Calculated properties

the (100) MnFeCo surface in I4mm (4.2 Å thick) was studied in DFT (PBEsol), where its surface energy equals 2.79 J/m².
Within DFT-LDA, the (010) WMo₄ surface in Fmmm (6.6 Å thick) is found to have a surface energy of 3.36 J/m².
the (010) In₃GaP₄ surface in Cm (10.2 Å thick) was studied in r2SCAN meta-GGA, where its surface energy equals 0.64 J/m².
Within DFT (PBEsol), the (110) Zn₂SiO₄ phase II surface (12.4 Å thick) is found to have a surface energy of 1.00 J/m².
the (110) W₂Ni surface in I4/mmm (9.0 Å thick) was studied in RPBE, where its surface energy equals 2.53 J/m².
the (001) HfP surface in Fm-3m (15.7 Å thick) was studied in PET-OMAD-S (machine-learned potential), where its surface energy equals 0.79 J/m².
the (001) rocksalt InN surface in Fm-3m (20.9 Å thick) was studied in DFT (PBE) (remark: doubtful: it includes the strain energy of another functional's geometry), where its surface energy equals 0.69 J/m².
Within AM05, the (100) orthorhombic ZnSiN₂ surface (10.5 Å thick) (remark: doubtful: it includes the strain energy of another functional's geometry) is found to have a surface energy of 2.20 J/m².